| Crystal | Symmetry | System | Method | Energy relative to the P3m1 ordering with 13% unlike pairs [meV atom⁻¹] |
|---|---|---|---|---|
| WSSe | P3m1 | P3m1 order with 33% unlike pairs | rev-vdW-DF2 | -0.128 |